First-principles data

| formula | symmetry | case | functional | remark | result |
|---|---|---|---|---|---|
| triclinic Pd$_2$AgZn | No. 2 | - | PET-MAD-S 1.6 (machine-learned potential) | - | volume per atom 15 Å3/atom |
| trigonal Ta$_3$TiVN$_5$ | No. 156 | - | GGA-PBEsol | - | stiffness matrix element C33 844.3 GPa; stiffness matrix element C44 210.5 GPa; Poisson's ratio (Voigt–Reuss–Hill average) 0.218; speed of sound (longitudinal, polycrystalline) 7.405 km/s; isotropic aggregate V$_S$ 4.447 km/s; elastic Debye temperature θ$_D$ 679.8 K |
| cubic CrCu$_3$Te$_4$ | No. 215 | - | HISS | - | near-Fermi-level density of states (DOS, window half-width ≈ 0.4 eV) 0.363 states/eV per atom; near-E$_F$ spin polarization 30.09 %; max. atomic spin moment m$_s$ 3.445 Bohr magnetons |
| tetragonal VNO | No. 109 | - | optB88-vdW | without LO-TO splitting | highest Γ-point phonon frequency 821 cm-1 |
| rhombohedral CsLiS | No. 166 | - | r²SCAN | doubtful | hole conductivity effective mass (directional harmonic mean) 2.308 mₑ |
| tetragonal Ca$_3$SnTe$_4$ | No. 121 | - | GGA-PBEsol | - | VRH shear modulus G 1.41 GPa; Young's modulus (Voigt–Reuss–Hill average) 4.15 GPa; stiffness matrix element C11 28.29 GPa; stiffness matrix element C12 25.51 GPa; stiffness matrix element C13 25.62 GPa |
| Zn5CdTe6 | P31m | - | evGW0@r²SCAN | - | theoretical band-gap energy 2.5 eV |
| cubic Sc$_6$Ga$_2$N | No. 225 | (001) plane strained biaxially by +0.5% | GGA-PBEsol | - | theoretical band-gap energy 0.0 eV |
| tetragonal SrMgO$_2$ | No. 129 | - | GGA-PBEsol | without LO-TO splitting | highest Γ-point phonon frequency 624 cm-1 |
| trigonal Zr$_2$WS$_2$Se$_4$ | No. 156 | - | rVV10 | - | stiffness matrix element C33 49.51 GPa; stiffness matrix element C44 14.14 GPa; Poisson's ratio (Voigt–Reuss–Hill average) 0.231 |
| cubic LiZrIrSi | No. 216 | - | WC | - | volume per atom 15 Å3/atom |
| monoclinic ZrS$_3$ | No. 11 | uniaxially strained by +3% along [010], zero transverse strain | HSE06+D3(BJ) | - | lowest zone-center optical phonon frequency (negative if imaginary) 83.21 cm-1 |